HSE06-D3(BJ)//r2SCAN+rVV10 predicts that the reaction Mg-O-H* + Zr(NMe2)4 → Mg-O-Zr(NMe2)3* + HNMe2 (next cycle's ligand exchange; following O-H* + MgCp2 → O-Mg(C5H5)* + CpH and then O-Mg(C5H5)* + H2O → O-Mg(OH)* + CpH; the grafted Mg is bonded to two O and one OH of the surface) on α-cristobalite SiO2(101) slab with 4.9 single Si–OH groups per square nanometer of surface (1.63 nm² supercell) (remark: r2SCAN+rVV10 missed its lab check on barriers; a barrierless path may exist; a lower path may exist; the starting surface has a lower form) has an activation barrier (from the adsorbed state) of 0.36 eV, a transition-state energy (relative to the separated reactants) of -1.64 eV, a reverse barrier (from the adsorbed products) of 1.18 eV and an overall barrier (largest rise from any state to a later one, desorption included) of 1.22 eV.
rev-vdW-DF2//r2SCAN+rVV10 predicts that the reaction AlCH3(g) + H* → AlH(CH3)* (insertion in a surface bond) at a surface N atom on H-covered AlN(000-1) (H on three top atoms in four, 1.00 nm² cell) (remark: not checked against measurements) has an activation barrier (from the adsorbed state) of 0.79 eV, a transition-state energy (relative to the separated reactants) of -0.72 eV and a reverse barrier of 2.00 eV.
RPBE//r2SCAN+rVV10 predicts that the reaction O-H* + SiMe3(NMe2) → O-SiMe3* + HNMe2 (first ligand exchange) on OH-covered a-Al2O3 with 7.2 OH nm⁻² (1.11 nm² surface cell) (remark: r2SCAN+rVV10 missed its lab check on barriers; one patch of a glass that a learned potential made; the barrier may be largely the molecule's release from another site; the saddle may be that of another motion) has an activation barrier (largest rise from a minimum to a saddle) of 0.41 eV, a transition-state energy (relative to the separated reactants) of 0.88 eV and a reverse barrier (largest rise from a minimum to a saddle) of 1.39 eV.
HSE06-D3(BJ)//r2SCAN+rVV10 gives the reaction H* + H* → H2(g) (recombinative desorption) at two neighbouring top atoms (N-H and N-H) on H-covered InN(000-1) (H on three top atoms in four, 1.30 nm² cell) (remark: r2SCAN+rVV10 missed its lab check on barriers; a spin crossing wasn't calculated) an activation barrier of 5.15 eV.
PBE0-D3(BJ) on r2SCAN+rVV10 geometries predicts that the reaction Si-CH3 + H2S → Si-SH + CH4 of one molecule with one Si-CH3 bond in carbon-doped oxide (SiCOH) with one CH3 per Si (amorphous Si22C22O33H66 model) (at the bond giving the lowest saddle point located) (remark: barely checked against measurements; the glass is a bond-switching model; probably about 0.2 eV too low, to judge by coupled cluster on molecules) has an activation barrier (from the molecule's lowest state beside the bond) of 2.23 eV.
rev-vdW-DF2//r2SCAN+rVV10 gives the reaction F* + H* → HF(g) (recombinative desorption) at two top atoms that face each other across a trough (Ge-F and Ge-H) on otherwise hydrogen-covered silicon (110) surface (1.25 nm² surface cell) (remark: r2SCAN+rVV10 missed its lab check on barriers) an activation barrier of 1.68 eV, a reverse barrier (from the adsorbed products) of -0.08 eV and an overall barrier (largest rise from any state to a later one, desorption included) of 1.98 eV.
rev-vdW-DF2//r2SCAN+rVV10 gives the etch step (*C)2CH2 → the surface without it + CH2(g) (CH2 leaving; once the site has reacted with 1 H2) on H-covered diamond(111) at 1 monolayer (H : top C = 1:1) (0.88 nm² surface cell) (remark: r2SCAN+rVV10 missed its lab check on barriers; a spin crossing wasn't calculated; the path was followed in a higher electronic state) an activation barrier of 3.99 eV, a reverse barrier (from the adsorbed products) of 0.11 eV and an overall barrier (largest rise from any state to a later one, desorption included) of 4.10 eV.
ωB97M-V//r2SCAN+rVV10 gives the reaction O-H* + InMe3 → O-InMe2* + CH4 (first ligand exchange) on hydroxylated bixbyite Y2O3(111) (3.1 bridging OH nm⁻²) (1.94 nm² surface cell) (remark: r2SCAN+rVV10 missed its lab check on barriers) an activation barrier (from the adsorbed state) of 1.52 eV, a transition-state energy (relative to the separated reactants) of -0.45 eV and a reverse barrier (from the adsorbed products) of 1.38 eV.
HSE06-D3(BJ)//r2SCAN+rVV10 predicts that the reaction Ta(NMe2)5 → Ta(NMe2)4* + NMe2* (dissociative adsorption) on bare wurtzite ZnO(10-10) (1.34 nm² cell) (remark: r2SCAN+rVV10 missed its lab check on barriers; a lower path may exist; crowded by its periodic images) has an activation barrier (from the adsorbed state) of 0.52 eV, a transition-state energy (relative to the separated reactants) of -1.89 eV, a reverse barrier of 1.12 eV and an overall barrier (largest rise from any state to a later one) of 0.52 eV.
HSE06-D3(BJ)//r2SCAN+rVV10 with a ωB97M-V cluster correction predicts that the etch step (*Ge)2(*GeH)Ge(OH) + H2O(g) → (*Ge)(*GeH)Ge(OH)2 + *GeH (H2O breaking the Ge-Ge back bond) on H-Ge(100) surface (2×1, 1 H on each dimer atom) (1.28 nm² surface cell) (remark: r2SCAN+rVV10 missed its lab check on barriers) has an activation barrier (from the adsorbed state) of 1.84 eV, a transition-state energy (relative to the separated reactants) of 1.36 eV and a reverse barrier of 0.92 eV.
RPBE//r2SCAN+rVV10 predicts that the reaction O-H* + O-SiH2(NEt2)* → (O)2SiH2* + HNEt2 (later ligand exchange; following O-H* + SiH2(NEt2)2 → O-SiH2(NEt2)* + HNEt2; the grafted Si is bonded to one O of the surface) on hydroxylated monoclinic HfO2 (-111) with terminal and bridging OH densities of 2.3 and 2.3 nm⁻² respectively (1.31 nm² supercell) (remark: r2SCAN+rVV10 missed its lab check on barriers; other bonds change too) has an activation barrier of 0.61 eV and a reverse barrier (from the adsorbed products) of 0.35 eV.
HSE06-D3(BJ)//r2SCAN+rVV10 with a CCSD(T) cluster correction gives the etch step (*N)Si(OH)3 + H2O(g) + H2O(g) → *NH + H2O(g) + Si(OH)4(g) (H2O breaking the last Si-N back bond, with a second H2O as the proton's relay; once the site has reacted with 2 H2O; the site also has a dative bond to *NH2) on β-Si3N4(10-10) with 4.5 NH2 and 4.5 NH per nm² (1.32 nm² cell) (remark: r2SCAN+rVV10 missed its lab check on barriers; a barrierless path may exist; a higher saddle may lie on the way; a lower path may exist) an activation barrier (from the adsorbed state) of 1.45 eV, a transition-state energy (relative to the separated reactants) of 0.18 eV, a reverse barrier (from an intermediate) of 2.12 eV and an overall barrier (largest rise from any state to a later one, desorption included) of 1.78 eV.